DFT results

formula & system & method & remark & result \\
\hline
[Zn(HO$_2$)$_3$(H$_2$O)$_2$]− in water & trigonal bipyramidal, singlet, ligand bound by 3 O, protonated at O ×3; ligand, in any protonation state: peroxide & ωB97M-V/SMD//B3LYP-D4 with no outer waters & - & Zn–O(ligand) Wiberg bond index 0.18; Zn–OH2 Wiberg bond index 0.08 \\
elementary step MoOBr$_3$* → MoOBr$_2$* + Br* on β-Mo$_2$N(001) (Mo/N termination) & - & optB88-vdW//rev-vdW-DF2 & this method puts whole depositions too far uphill & reaction energy with each species adsorbed separately 0.13 eV \\
near-interfacial V_O defect with one N atom added, a-SiO$_2$ on a-InGaZnO$_4$ & 3.3 Å into the a-InGaZnO$_4$ from interface 1 & HSE06 & one site in one model; a metastable level; the glass itself may hold the carrier; includes a wider rearrangement of the stack; an unsure charge correction; its depth differs with its charge; this method missed its lab check & (+3/+2) charge transition level above the VBM of amorphous InGaZnO$_4$ 2.58 eV \\
single Au adatom on a free-standing pristine 1T-PtS$_2$ monolayer & - & HSE06+rVV10 on r2SCAN+rVV10 geometries & not checked against measurements & through-sheet diffusion barrier from where the atom lands 2.96 eV \\
the reactant complex of the gas-phase ligand exchange Si(CH3)3(N(CH3)2) + Al(CH3)3 → Si(CH3)4 + Al(N(CH3)2)(CH3)2 & singlet & PBE0-D3(BJ)//ωB97X-D3(BJ) & not checked against measurements & H − H(separated reactants) at 298 K -97.4 kJ mol⁻¹ \\
aqueous species Zn(NCS)(H$_2$O)$_5$⁺ & octahedral, singlet, ligand bound by 1 N; ligand, in any protonation state: thiocyanate & ωB97M-V/SMD//B3LYP-D4 with no outer waters & - & Zn partial atomic charge (IAO) 1.56 e; IAO charge on the NCS ligand -0.88 e; IAO charge per coordinated H2O (avg.) 0.06 e; intrinsic atomic orbital (IAO) charge of the most positive hydrogen 0.433 e \\
rock-salt MgO & F$_\text{O}$–V$_\text{Mg}$ pair, lowest-energy structure taken separately for each charge & DD-r2SCAN & the supercell may bias an open shell's anisotropy; not checked against measurements & min. slope of formation energy vs. (001) biaxial tensile strain across orientational variants of the defect, q = +1, E$_F$ = VBM -76 meV/%; max. slope of formation energy vs. (001) biaxial tensile strain across orientational variants of the defect, q = +1, E$_F$ = VBM -33 meV/%; lowest slope of formation energy vs. tensile strain among defect orientations, uniaxial stress along [110], charge +1, Fermi level at the valence band maximum -35 meV/%; formation energy change per unit tensile strain under [110] uniaxial stress, highest value over orientations, q = +1, E$_F$ at the valence band maximum -15 meV/% \\
the gas-phase dissociative electron attachment e⁻ + ZnFBr → ZnBr + F⁻ & - & ωB97M-V//ωB97X-D3(BJ) & not checked against measurements & thermochemical reaction threshold ΔE(0 K) 1.79 eV \\